Simulation summary

When an In atom (bonded to 5 O at 2.07 to 2.24 Å) in low-density a-InGaZnO4 (ρ = 5.53 g/cm³) (defect-free, quenched sample 7) is calculated with r2SCAN (remark: such values missed their lab check, which had only other elements; a learned potential made the glass), the C_Q (e²qQ/h) of ¹¹⁵In is 289 MHz and the asymmetry parameter η of the electric field gradient tensor is 0.77.